DFT results

zinc-blende InP (space group #216), cobalt interstitial
functional: r2SCAN+rVV10 with HSE06 band edges
remark: a lower state may be missing; a charge may not be stable; unreliable, as a larger cell changes the relaxation energy greatly
Franck-Condon shift dFC for capture of an electron by a center of charge +2: 0.23 eV
average vibrational quantum for electron capture by a centre of charge +2: 25 meV

β-Si3N4 (space group P63/m), interstitial Fe, net spin 2 μB at charge -2 and 1 μB at charge -3
functional: HSE
remark: the same atoms are lower as another defect; may be a broken-symmetry spin state; such values missed their lab check
relaxation energy in charge state -2, from the equilibrium geometry of charge state -3: 0.94 eV
Huang–Rhys factor on the q = -2 potential energy surface, starting from the q = -3 structure: 22
effective harmonic phonon energy of the q = -2 potential energy curve in the -2/-3 configuration coordinate diagram: 35 meV
relaxation energy in charge state -3, from the equilibrium geometry of charge state -2: 0.87 eV
Huang–Rhys factor on the q = -3 potential energy surface, starting from the q = -2 structure: 19
effective harmonic phonon energy of the q = -3 potential energy curve in the -2/-3 configuration coordinate diagram: 37 meV

Ge₄Se₃S (space group #2), chromium interstitial, atomically ordered alloy
functional: r2SCAN+rVV10 with HSE06 band edges
remark: a lower state may be missing; unreliable, as a larger cell changes the relaxation energy greatly
Franck-Condon shift dFC for capture of an electron by a center of charge +2: 0.19 eV

4H-SiC (space group P63mc), F on C's site next to a vacancy of Si, on the hexagonal site of Si and the quasi-cubic site of C, net spin 2 μB at charge +1 and 1 μB at charge 0, in a metastable form at charge 0
functional: DD-r2SCAN
remark: such values missed their lab check
relaxation energy in charge state +1, from the equilibrium geometry of charge state 0: 0.36 eV
Huang–Rhys factor on the q = +1 potential energy surface, starting from the q = 0 structure: 6.0
effective harmonic phonon energy of the q = +1 potential energy curve in the +1/0 configuration coordinate diagram: 52 meV
relaxation energy in charge state 0, from the equilibrium geometry of charge state +1: 0.40 eV
Huang–Rhys factor on the q = 0 potential energy surface, starting from the q = +1 structure: 5.8
effective harmonic phonon energy of the q = 0 potential energy curve in the +1/0 configuration coordinate diagram: 61 meV

α-Al₂O₃, ruthenium at the aluminum position, spin-polarized, total moment 3 μB at charge state +2 and 2 μB at charge state +1
functional: r²SCAN
remark: such values missed their lab check
relaxation energy in charge state +2, from the equilibrium geometry of charge state +1: 0.90 eV
Huang–Rhys factor on the q = +2 potential energy surface, starting from the q = +1 structure: 10
effective harmonic phonon energy of the q = +2 potential energy curve in the +2/+1 configuration coordinate diagram: 75 meV
relaxation energy in charge state +1, from the equilibrium geometry of charge state +2: 0.94 eV
Huang–Rhys factor on the q = +1 potential energy surface, starting from the q = +2 structure: 11
effective harmonic phonon energy of the q = +1 potential energy curve in the +2/+1 configuration coordinate diagram: 77 meV

diamond cubic Si (space group Fd-3m), vacancy of Si next to interstitial Li, net spin 2 μB at charge +1 and 3 μB at charge 0
functional: HSE
remark: the spin is unsure; such values missed their lab check
relaxation energy in charge state +1, from the equilibrium geometry of charge state 0: 0.17 eV
relaxation energy in charge state 0, from the equilibrium geometry of charge state +1: 0.20 eV

zinc-blende SiGe (space group #216), rhodium at the silicon position, ordered-alloy cell, N↑ − N↓ equivalent to 1 μB with defect charge 0 and 0 μB with defect charge -1
functional: r²SCAN
remark: the same atoms are lower as another defect; such values missed their lab check
relaxation energy in charge state 0, from the equilibrium geometry of charge state -1: 0.17 eV
Huang–Rhys factor on the q = 0 potential energy surface, starting from the q = -1 structure: 16
effective harmonic phonon energy of the q = 0 potential energy curve in the 0/-1 configuration coordinate diagram: 10 meV
relaxation energy in charge state -1, from the equilibrium geometry of charge state 0: 0.13 eV
Huang–Rhys factor on the q = -1 potential energy surface, starting from the q = 0 structure: 11
effective harmonic phonon energy of the q = -1 potential energy curve in the 0/-1 configuration coordinate diagram: 12 meV

monoclinic HfO2 (space group P21/c), Cd on Hf's site, net spin 0 μB at charge 0 and 1 μB at charge -1
functional: DD-r2SCAN
remark: a lower electronic state was found; one charge is never the lowest (negative U); such values missed their lab check
relaxation energy in charge state 0, from the equilibrium geometry of charge state -1: 2.44 eV

α-quartz SiO₂ (space group #154), phosphorus at the silicon position next to a vacant oxygen site, M_tot = 0 μ_B at q = +3, M_tot = 1 μ_B at q = +2, metastable state at q = +2
functional: HISS
remark: it has rearranged away from the named sites; the pair isn't bound at some charges; an unsure charge correction; such values missed their lab check
relaxation energy in charge state +3, from the equilibrium geometry of charge state +2: 2.17 eV
Huang–Rhys factor on the q = +3 potential energy surface, starting from the q = +2 structure: 52
effective harmonic phonon energy of the q = +3 potential energy curve in the +3/+2 configuration coordinate diagram: 37 meV
relaxation energy in charge state +2, from the equilibrium geometry of charge state +3: 2.65 eV
Huang–Rhys factor on the q = +2 potential energy surface, starting from the q = +3 structure: 50
effective harmonic phonon energy of the q = +2 potential energy curve in the +3/+2 configuration coordinate diagram: 49 meV

wurtzite ZnO (space group #186), vacant oxygen site next to a vacant oxygen site, spin-polarized, total moment 0 μB at charge state +2 and 1 μB at charge state +1
functional: HSE
remark: one charge is never the lowest (negative U); from an extrapolated curve; such values missed their lab check
relaxation energy in charge state +1, from the equilibrium geometry of charge state +2: 1.00 eV
Huang–Rhys factor on the q = +1 potential energy surface, starting from the q = +2 structure: 57

β-Ga₂O₃ (space group #12), carbon interstitial, M_tot = 0 μ_B at q = 0, M_tot = 1 μ_B at q = -1, metastable state at q = 0
functional: HISS
remark: a lower electronic state was found; from an extrapolated curve; such values missed their lab check
relaxation energy in charge state -1, from the equilibrium geometry of charge state 0: 5.21 eV

alpha-GaN, strontium at the gallium position, spin-polarized, total moment 2 μB at charge state +1 and 1 μB at charge state 0
functional: HISS
remark: such values missed their lab check
relaxation energy in charge state +1, from the equilibrium geometry of charge state 0: 0.71 eV
Huang–Rhys factor on the q = +1 potential energy surface, starting from the q = 0 structure: 21
effective harmonic phonon energy of the q = +1 potential energy curve in the +1/0 configuration coordinate diagram: 30 meV
relaxation energy in charge state 0, from the equilibrium geometry of charge state +1: 0.75 eV
Huang–Rhys factor on the q = 0 potential energy surface, starting from the q = +1 structure: 21
effective harmonic phonon energy of the q = 0 potential energy curve in the +1/0 configuration coordinate diagram: 32 meV

ZnGaInO₄ (space group #10), vacant oxygen site next to a vacant zinc site, ordered cations, at the O site with nearest neighbours 2 Ga + 2 Zn (d_avg = 1.99 Å), spin moment 1 μB in the +1 charge state and 0 μB in the 0 charge state
functional: HISS
remark: one charge is never the lowest (negative U); such values missed their lab check
relaxation energy in charge state +1, from the equilibrium geometry of charge state 0: 1.17 eV
Huang–Rhys factor on the q = +1 potential energy surface, starting from the q = 0 structure: 34
effective harmonic phonon energy of the q = +1 potential energy curve in the +1/0 configuration coordinate diagram: 30 meV
relaxation energy in charge state 0, from the equilibrium geometry of charge state +1: 1.31 eV
Huang–Rhys factor on the q = 0 potential energy surface, starting from the q = +1 structure: 34
effective harmonic phonon energy of the q = 0 potential energy curve in the +1/0 configuration coordinate diagram: 35 meV

α-Ge, titanium interstitial, spin-polarized, total moment 2 μB at charge state +2 and 3 μB at charge state +1
functional: r²SCAN
remark: one charge would lose its carrier to a band; such values missed their lab check
relaxation energy in charge state +2, from the equilibrium geometry of charge state +1: 0.05 eV
Huang–Rhys factor on the q = +2 potential energy surface, starting from the q = +1 structure: 3.9
effective harmonic phonon energy of the q = +2 potential energy curve in the +2/+1 configuration coordinate diagram: 14 meV
relaxation energy in charge state +1, from the equilibrium geometry of charge state +2: 0.06 eV
Huang–Rhys factor on the q = +1 potential energy surface, starting from the q = +2 structure: 3.9
effective harmonic phonon energy of the q = +1 potential energy curve in the +2/+1 configuration coordinate diagram: 14 meV

diamond (C), nickel substitutional, spin-polarized, total moment 2 μB at charge state 0 and 3 μB at charge state -1
functional: r²SCAN
remark: the spin is unsure; such values missed their lab check
relaxation energy in charge state 0, from the equilibrium geometry of charge state -1: 0.16 eV
Huang–Rhys factor on the q = 0 potential energy surface, starting from the q = -1 structure: 3.2
effective harmonic phonon energy of the q = 0 potential energy curve in the 0/-1 configuration coordinate diagram: 49 meV
relaxation energy in charge state -1, from the equilibrium geometry of charge state 0: 0.18 eV
Huang–Rhys factor on the q = -1 potential energy surface, starting from the q = 0 structure: 3.6
effective harmonic phonon energy of the q = -1 potential energy curve in the 0/-1 configuration coordinate diagram: 50 meV

monoclinic ZrO₂, cobalt at the zirconium position, spin-polarized, total moment 4 μB at charge state +1 and 5 μB at charge state 0
functional: r²SCAN
remark: the same atoms are lower as another defect; the spin is unsure; from an extrapolated curve; such values missed their lab check
relaxation energy in charge state +1, from the equilibrium geometry of charge state 0: 0.93 eV
Huang–Rhys factor on the q = +1 potential energy surface, starting from the q = 0 structure: 28

wurtzite AlN (space group #186), nitrogen-on-aluminum antisite defect, M_tot = 1 μ_B at q = -3, M_tot = 0 μ_B at q = -4, metastable state at q = -3
functional: r²SCAN
remark: an unsure charge correction; such values missed their lab check
relaxation energy in charge state -3, from the equilibrium geometry of charge state -4: 1.44 eV
relaxation energy in charge state -4, from the equilibrium geometry of charge state -3: 1.11 eV

bixbyite In₂O₃, sulfur at the oxygen position, M_tot = 0 μ_B at q = +4, M_tot = 1 μ_B at q = +3, metastable state at q = +4
functional: DD-r2SCAN
remark: the same atoms are lower as another defect; one charge is never the lowest (negative U); from an extrapolated curve; such values missed their lab check
relaxation energy in charge state +4, from the equilibrium geometry of charge state +3: 2.14 eV
relaxation energy in charge state +3, from the equilibrium geometry of charge state +4: 3.20 eV

hexagonal La₂O₃ (space group #164), yttrium at the lanthanum position, spin-polarized, total moment 0 μB at charge state 0 and 1 μB at charge state -1
functional: DD-r2SCAN
remark: such values missed their lab check
relaxation energy in charge state 0, from the equilibrium geometry of charge state -1: 1.09 eV
Huang–Rhys factor on the q = 0 potential energy surface, starting from the q = -1 structure: 35
effective harmonic phonon energy of the q = 0 potential energy curve in the 0/-1 configuration coordinate diagram: 26 meV
effective harmonic phonon energy of the q = -1 potential energy curve in the 0/-1 configuration coordinate diagram: 24 meV

rutile TiO₂, silver at the titanium position, spin-polarized, total moment 0 μB at charge state +1 and 1 μB at charge state 0
functional: HISS
remark: the same atoms are lower as another defect; depends on the cell's size; such values missed their lab check
relaxation energy in charge state +1, from the equilibrium geometry of charge state 0: 0.92 eV
Huang–Rhys factor on the q = +1 potential energy surface, starting from the q = 0 structure: 14
effective harmonic phonon energy of the q = +1 potential energy curve in the +1/0 configuration coordinate diagram: 57 meV
relaxation energy in charge state 0, from the equilibrium geometry of charge state +1: 1.04 eV
Huang–Rhys factor on the q = 0 potential energy surface, starting from the q = +1 structure: 16
effective harmonic phonon energy of the q = 0 potential energy curve in the +1/0 configuration coordinate diagram: 59 meV

Si₂N₂O (space group #36), aluminum at the silicon position, spin-polarized, total moment 1 μB at charge state 0 and 0 μB at charge state -1
functional: HSE
remark: from an extrapolated curve; such values missed their lab check
relaxation energy in charge state 0, from the equilibrium geometry of charge state -1: 0.68 eV
Huang–Rhys factor on the q = 0 potential energy surface, starting from the q = -1 structure: 10